Computed values

Formula, Symmetry, Case, Theory, Remark, Result, expt.
NbO4V, "P21, no. 4", -, PBEsol, -, lattice constant a 5.527 Å; b 4.703 Å; unit-cell edge length c 5.538 Å, -
NiRu, "C2/m, no. 12", "(100) surface, 8.3 Å thick film", PBE, doubtful: it includes the strain energy of another functional's geometry, surface formation energy 2.43 J/m^2, -
nickel monoaluminide (NiAl), "R-3m, no. 166", "platinum dopant on a nickel site, +1.6% equibiaxial strain in (0001) ∥ cubic {111}, replacing 1 in every 16", MACE-MPA-0 (machine-learned potential), -, ΔE_sub -0.95 eV, -
rock-salt calcium selenide, -, "(001) surface, 14.7 Å thick film", PBEsol, -, theoretical min. direct gap 2.003 eV, "bulk CaSe (NaCl type, Fm-3m): smallest direct gap 4.9 eV (single crystal, 2 K, direct gap at X point)"
Cl6PbTi, "R3, no. 146", -, rev-vdW-DF2, -, lattice constant a 6.797 Å; density 3.531 g/cm^3; mean nearest-neighbor separation 2.418 Å; average spacing between adjacent layers 5.497 Å, -
CdZnSSe, Pmc21, "(010) surface, 21.1 Å film", PBEsol, -, ionisation energy 5.63 eV, -
ZnCd2Hg3S3Te3, Cm, -, r²SCANh, doubtful: it includes the strain energy of another functional's geometry, mixing energy relative to CdHgSTe and ZnHgSTe in the R3m structure 1.985 meV per atom, -
fluorite-type cobalt disilicide, "Fm-3m, no. 225", -, PBE, -, N(E) within ~0.4 eV of E_F 0.350 states/eV per atom, -